Calculated properties

Crystal & Symmetry & Theory & avg. NN distance at the Co site (6 neighbors) [Å] \\
\hline
SrCoAl2 & P21/m & r2SCAN & 2.464 \\